Simulation summary

compound; symmetry; method; G [GPa]; modulus of elasticity [GPa]; lab value
Se4Tl3V; I-43m, No. 217; r2SCAN; 8; 21; -
aluminium orthophosphate; P2_1, No. 4; LDA; 17; 36; AlPO4 (α-quartz type, P3121): shear modulus 33.02 GPa (298 K, Hill average from single-crystal constants, ultrasonic pulse)
AuHf2Pd2; Cmcm, No. 63; LDA; 60; 163; -
Fe8Hf3Sn; R3m, No. 160; r2SCAN; 87; 221; -
AlSY2; Cmcm, No. 63; r2SCAN; 33; 85; -
Bi2Pb5Se8; P-3m1, No. 164; r2SCAN+rVV10; 25; 63; -
triclinic CaO5Si2; -; r2SCAN+rVV10; 84; 209; -
Heusler GeMn2V; -; PBEsol; 121; 313; -
BaS2Sn; P2_1/c, No. 14; r2SCAN; 15; 39; -
MoN6Ti5; C2/m, No. 12; PBEsol; 185; 463; -
Y2AgSe; Cmcm; r2SCAN+rVV10; 34; 89; -
AuGeNa; Imm2, No. 44; r2SCAN; 25; 65; -
ClSSr; Immm, No. 71; r2SCAN; 14; 37; -
pentavanadium octasulfide; C2/m, No. 12; r2SCAN+rVV10; 54; 130; -
CdIn2F4; I4/mmm; r2SCAN+rVV10; 23; 59; -
In3MgRhY; Pmma, No. 51; r2SCAN; 39; 101; -